First-principles data

Formula  Space group  Theory  Energy of mixing from Hf2NbVN4 and Zr2NbVN4 in the Cm structure [meV/atom]
VNbZrHfN$_4$  P1, triclinic  MACE-MPA-0 (machine-learned potential)  -0.917